Simulation summary

Compound & Space group & Functional & Bulk modulus [GPa] \\
\hline
Mg$_4$Co$_3$PtSb$_4$ & P$\bar{4}$3m, no. 215 & HSE06 & 100 \\
ordered Cd$_{0.2}$Hg$_{0.4}$Zn$_{0.4}$Se & R3m, no. 160 & SevenNet-0 (machine-learned potential) & 46 \\
RuCu & P4mm, no. 99 & PBEsol & 230 \\
ordered Sn$_{0.4}$Ge$_{0.6}$ & Imma, no. 74 & PET-OMAD-S (machine-learned potential) & 51 \\
NaSrSCl & R3m & PBEsol & 28 \\
ScIrRhGa & F$\bar{4}$3m, no. 216 & MACE-MPA-0 (machine-learned potential) & 189 \\
ZrTaW$_2$Si$_2$ & Fmm2, no. 42 & PBEsol & 227 \\
Fr2CdTe2 & Ibam & PET-MAD-S 1.6 (machine-learned potential) & 14 \\
Ba4Y3BiO10 & P1 & PBEsol & 44 \\
BaInSnH & P3m1 & PBEsol & 39 \\
Pb4SnTe5 & C2/m & PET-MAD-S 1.6 (machine-learned potential) & 39 \\
Sr$_2$PdPtH$_8$ & C2/m, no. 12 & PET-MAD-S 1.6 (machine-learned potential) & 40 \\